DFT results

1. amorphous SiO2 with 4.1 OH/nm², SiH4 adsorbed, supercell area of 1.45 nm²: HSE06-D3(BJ)//r2SCAN+rVV10 (remark: not checked against measurements; one patch of a glass that a learned potential made; the slab has a lower form) molecular adsorption energy (negative if bound) -0.41 eV
2. GaHF2⁺(g) dissociating from its rearranged geometry to GaHF⁺(g) and F(g): ωB97M-V//ωB97X-D3(BJ) (remark: not checked against measurements) dissociation energy at 0 K 3.24 eV
3. the aqueous cleavage of the Si-N bond of SiH2(NH2)-NHSiH3 (a cluster model of hydrogen-rich nitride or polysilazane) by acid hydrolysis with H3O⁺, 3 further explicit waters, etchant at 1 mol/L, associative path: ωB97M-V/C-PCM//B3LYP-D4 (remark: this method missed its lab check; no saddle was found, so a constrained structure stands in for it) Gibbs energy of the first transition state relative to the separated reactants (Si-O forms, 25 °C) -1.1 kJ/mol, Gibbs energy of the fourth transition state relative to the separated reactants (Si-N breaks, 25 °C) -28.4 kJ/mol
4. gaseous Sc(OMe), name: methoxoscandium: B2GP-PLYP-D3(BJ)//ωB97X-D3(BJ) (remark: not checked against measurements) anion vertical detachment energy 0.54 eV
5. aqueous cleavage of the Sn-O bond of Sn(CH3)(OH)2-OSn(OH)2CH3 (a cluster model of a tin-oxo resist) by F⁻, 3 additional explicit H₂O, etchant at 1 mol L⁻¹, path starting with binding of the new group at the metal center: ωB97M-V/SMD//B3LYP-D4 (remark: this method missed its lab check; the change with temperature is unreliable; the metal has fewer neighbors than in many solids, so may react far more easily than its film; the metal may hold too few waters; ωB97M-V's barriers on metals are below measured ones; forms with a further bridge, which can be much lower, were left out) Gibbs energy barrier at 80 °C (largest rise from the reactants or any minimum reached first) 36.4 kJ/mol, log10 of the Eyring rate per bond in s⁻¹ (80 °C, 1 mol/L of etchant) 7.5
6. CH3CH(CH3)N adsorbate on NiSi2(111), Si-terminated: optB88-vdW//rev-vdW-DF2 (remark: the same calculation in rev-vdW-DF2 missed its lab check) formation energy (against CH4(g), NH3(g) and H2(g)) 2.10 eV
7. LaCu2 (P6/mmm): r2SCAN + SOC (remark: not checked against measurements) electron-phonon coupling constant λ 0.460, transport electron-phonon coupling constant λ_tr (along a) 0.449, transport electron-phonon coupling constant λ_tr (along c) 0.463, logarithmic average phonon energy ω_log 9.13 meV
8. bare C54-TiSi2(001) slab, tricarbonyl(trimethylenemethane)ruthenium adsorbed on a full inhibitor layer of acetylacetone (enol) (bound by Hacac → C5H7O2* + H*; 2.6 per nm²), supercell area of 1.57 nm²: transition-state theory on r2SCAN+rVV10 (remark: not checked against measurements; the slab has a lower form; with estimated vibrations) Arrhenius activation energy of molecular desorption (250 °C) 0.49 eV, log10 of the prefactor of molecular desorption in s⁻¹ (250 °C) 17.6, log10 of the rate constant of molecular desorption in s⁻¹ (150 °C) 11.7, log10 of the rate constant of molecular desorption in s⁻¹ (250 °C) 12.8
9. gaseous IrCp(CO)2, name: dicarbonyl(cyclopentadienyl)iridium: ωB97M-V//ωB97X-D3(BJ) change in the cation's energy on relaxing from the neutral's geometry -0.31 eV
10. wurtzite AlN (P63mc), Co on Al's site, in its lowest form at each charge: r²SCAN (remark: not checked against measurements) lowest principal value of the elastic dipole (positive if it expands the crystal) (charge -1, Fermi level at the valence band top) -1.1 eV, middle principal value of the elastic dipole (positive if it expands the crystal) (charge -1, Fermi level at the valence band top) 8.4 eV, highest principal value of the elastic dipole (positive if it expands the crystal) (charge -1, Fermi level at the valence band top) 8.4 eV
11. Zr(GeH3)Cl3 → ZrCl3 + GeH3 (gas phase): ωB97M-V//ωB97X-D3(BJ) (remark: not checked against measurements) bond dissociation energy at 0 K 2.27 eV
12. CoSi growth by thermal ALD on mixed Co/Si-terminated CoSi(100) with the pulse sequence Co(C5H5)(CO)2–SiH4–H2, doses: 10 Pa for 2 s then 100 Pa for 10 s then 100 Pa for 10 s, with 5 s purges: a mean-field microkinetic model on RPBE//rev-vdW-DF2 (worse than guessing on published processes) (remark: this model missed its lab check; growth from the precursor alone may be false; the model has no sink for the precursor's carbon, so any that stays limits growth; self-limited growth, off the film's composition, with solid SiC favoured) net Co growth per cycle (300 °C) 2.4 atoms/nm², net Si growth per cycle (300 °C) 4.8 atoms/nm²